Computed values

| crystal | space group | case | functional | result |
|---|---|---|---|---|
| ordered CoGe0.5Si0.5 | P21 | (001)-oriented surface, d_slab = 17.8 Å | LDA | ⟨dNN⟩ 2.282 Å; separation of the film's two opposite outermost atomic planes 17.15 Å; shortest interatomic distance d_min 2.183 Å |
| Y2CaSe4 | Fd-3m | - | PBE0@PBE | theoretical band gap 3.8 eV |